| Compound | Case | Theory | Remark | Segregation energy from a substitutional site in bulk RuAl (negative if bound) (most stable site) [eV] |
|---|---|---|---|---|
| silicon substituting for aluminum at the Σ9 (221)[1-10] symmetric tilt grain boundary in CsCl-type RuAl | one solute atom per 0.80 nm² | RPBE | not checked against measurements | -0.32 |